First-principles data

crystal & symmetry & case & functional & remark & E$_{surf}$ [J m⁻²] & experiment \\
\hline
PbSi$_{4}$Ge$_{5}$ & I-4m2 & (100) surface plane, 8.1 Å film & PBE & doubtful: the cells may differ in a second way, such as a distortion that only some of them made, so their differences needn't come from the stated change & 0.75 & - \\
delafossite PdCoO$_{2}$ & - & (11-20) surface plane, 4.2 Å film & PBE & - & 1.57 & - \\
wurtzite magnesium telluride & - & (10-10) surface plane, 12.0 Å film & PBEsol & doubtful: it includes the strain energy of another functional's geometry & 0.37 & - \\
GaAlO3 & R-3 & (10-11) surface, 8.1 Å film & optB88-vdW & doubtful: it includes the strain energy of another functional's geometry & 2.12 & - \\
fcc palladium & - & (110) surface plane, 9.6 Å film & r²SCAN & doubtful: it includes the strain energy of another functional's geometry & 1.76 & Pd (fcc, Fm-3m): mean surface energy = 2.1 J/m² \\
ZnInAlO$_{4}$ & R3m & (11-20) surface plane, 8.2 Å film & SevenNet-l3i5 (machine-learned potential) & - & 1.03 & - \\
copper chromium disulfide (CuCrS$_{2}$) & R3m & (11-20) surface plane, 5.2 Å film & vdW-DF2 & doubtful: it includes the strain energy of another functional's geometry & 0.68 & - \\
perovskite BaZrS3 & Pnma & (100) surface, 14.2 Å film & r²SCAN & - & 0.57 & - \\
Fe$_{3}$Ni$_{2}$ & Immm & (001) surface plane, 20.0 Å film & PBE & - & 2.19 & - \\
ditantalum pentoxide (Ta$_{2}$O$_{5}$) & Cmmm & (010) surface plane, 13.0 Å film & SevenNet-l3i5 (machine-learned potential) & - & 0.66 & - \\
CuTaS$_{3}$ & Pnma & (001) surface plane, 11.7 Å film & SevenNet-0 (machine-learned potential) & - & 0.17 & - \\
ordered NiGe$_{0.5}$Si$_{0.5}$ & Pmn2$_{1}$ & (100) surface plane, 10.1 Å film & PBEsol & - & 1.90 & - \\